{"formula": "Si2CGe (11-20)", "sg": "P3m1, No. 156", "case": "t_film = 8.6 Å", "xc": "r2SCAN", "electron affinity χ [eV]": 4.53}
{"formula": "PbSnSe2", "sg": "P4/nmm", "xc": "PBE", "formation energy [eV per atom]": -0.49}